Q: What does r2SCAN give for ZnKP (P63/mmc)?
A: The dω/dP of the highest-frequency Γ-point mode is 9.82 cm⁻¹ per GPa, the Grüneisen parameter γ of the highest Γ-point mode is 1.13, the pressure slope dν/dP of the highest-wavenumber Raman band is 9.82 cm⁻¹ per GPa, the lowest mode Grüneisen parameter among Γ-point phonons above 50 cm⁻¹ is 0.52, the bulk modulus B under hydrostatic conditions is 37 GPa and the maximum phonon frequency ω_max at the Gamma point (no NAC) is 323 cm⁻¹.